DFT results

AgF(10-10) surface (P6<sub>3</sub>/mmc), 10.6 Å film | HSE06 hybrid DFT (remark: doubtful) | electron affinity 5.00 eV